DFT results

Within HSE, substitutional rhenium on the silicon site in zinc-blende SiGe (ordered alloy, ground-state structure in each charge state) (remark: not checked against measurements) is found to have a change in formation energy at a hydrostatic volume change of -1.5% (charge +1, Fermi level at the valence band top) of 39 meV, a change in formation energy at a hydrostatic volume change of +1.5% (charge +1, Fermi level at the valence band top) of -37 meV, a change in formation energy at -2% biaxial strain in the (001) plane in the most favourable orientation (charge +1, Fermi level at the valence band top) of 145 meV, a change in formation energy at +2% biaxial strain in the (001) plane in the most favourable orientation (charge +1, Fermi level at the valence band top) of 93 meV, a change in formation energy at -1% strain under uniaxial stress along [110] in the most favourable orientation (charge +1, Fermi level at the valence band top) of 84 meV and a change in formation energy at +1% strain under uniaxial stress along [110] in the most favourable orientation (charge +1, Fermi level at the valence band top) of 23 meV. Within r2SCAN on r2SCAN+rVV10 geometries, a surface F atom (bonded to Al; level with the adsorbate-free surface's top heavy atom; one of 5 alike) beside intact adsorbed SiCl4 on AlN (0001) face with adsorbed fluorine (F/top-layer Al atomic ratio = 0.75) (1.00 nm⁻² coverage) (remark: the slab has an unscreened polarization field; at best metastable, as a reacted form is lower; a bond of the surface opens) is found to have a Bader charge of F (ground state) of -0.85 e, a Bader charge of F (with the core hole, counting its charge) of 0.00 e and a range of the initial-state F 1s shifts over the like atoms (highest less lowest) of 0.15 eV. Within r²SCAN, grain-boundary diffusion of W in the bcc Mo Σ13 (510)[001] symmetric tilt boundary (remark: this method missed its lab check) is found to have an activation energy including any defect formation (along [001]) of 2.67 eV and an activation energy including any defect formation (along [1-50]) of 4.42 eV. Si on O's site in rhombohedral LaAlO3 (R-3c) (with the pure elements as reservoirs) was studied in HSE (remark: not checked against measurements), where its formation energy with Fermi level in mid gap equals 9.32 eV, its most stable charge with Fermi level in mid gap equals 4 e, its formation energy with Fermi level at valence band top (charge +4) equals -1.64 eV, its formation energy with Fermi level at valence band top (charge +2) equals 5.16 eV and its formation energy with Fermi level at valence band top (charge 0) equals 12.44 eV. Within RPBE on r2SCAN geometries, interstitial Zn in amorphous Ti38B25N37 (relaxed from the largest voids, site-averaged) (remark: not checked against measurements; a learned potential made the glass) is found to have a solution energy (against bulk Zn) of 1.43 eV. The etch step (*N)2SiF2 + HF(g) + HF(g) → (*N)SiF3 + *NH + HF(g) (HF breaking the Si-N back bond, with a second HF as the proton's relay; once the site has reacted with 1 HF; the site also has a dative bond to *NH2) on β-Si3N4(0001) with 6.0 NH2 and 6.0 NH per nm² (1.50 nm² cell) was studied in HSE06-D3(BJ)//r2SCAN+rVV10 (remark: not checked against measurements; a proton is already shared or passed in the adsorbed state), where its co-adsorption energy of both molecules before reaction (negative if bound) equals -1.56 eV. Within HSE06 on r2SCAN+rVV10 geometries, the AbC BcA-stacked ZrSSe/ZrSe2 heterobilayer with ZrSSe on top, ordered S-Zr-Se from the bottom (atomic planes listed from the bottom, A/B/C for anions, layers strained to share one in-plane unit cell) (remark: not checked against measurements) is found to have a valence band maximum relative to the vacuum above (at Γ) of -6.212 eV, a share of the valence band maximum on layer 1 from the bottom of 99 %, a share of the valence band maximum on layer 2 from the bottom of 1 %, a conduction band minimum relative to the vacuum above (at M) of -5.211 eV, a share of the conduction band minimum on layer 1 from the bottom of 72 % and a share of the conduction band minimum on layer 2 from the bottom of 28 %. Within harmonic transition-state theory on optB88-vdW//rev-vdW-DF2, Cl loss from adsorbed CoCl2 to give CoCl* and Cl* on the Al/Co termination of CoAl(110) after preadsorption of 3.3 CH3CH(CH2)CH3/nm² (surface cell area 0.91 nm²) (remark: the same calculation in rev-vdW-DF2 missed its lab check on clean surfaces' barriers; the saddle has no imaginary mode on a rigid slab; the barrier may be too low, as DFT didn't follow the whole path) is found to have a log10 of the forward rate constant in s⁻¹ (200 °C) of 10.7, a log10 of the forward rate constant in s⁻¹ (300 °C) of 11.0, a log10 of the forward rate constant in s⁻¹ (400 °C) of 11.2, a log10 of the backward rate constant in s⁻¹ (300 °C, per site at unit coverages) of 2.0 and a log10 of the reaction probability per collision from the gas (300 °C, if the layer doesn't block it) of 0.0.